Pd5SnP in P4/mmm was studied in vdW-DF3-opt2, where its density of states within about 0.2 eV of the Fermi energy equals 0.455 states/eV per atom.